DFT results

| Crystal | Space group | Functional | Polycrystalline shear modulus in the Voigt-Reuss-Hill approximation [GPa] | VRH Young's modulus [GPa] | C11 [GPa] | C12 [GPa] | C13 [GPa] | C33 [GPa] |
|---|---|---|---|---|---|---|---|---|
| IrPd$_6$Pt | P4/mmm, #123 | SevenNet-l3i5 (machine-learned potential) | 65.11 | 177.0 | 258.2 | 182.2 | 185.7 | 259.0 |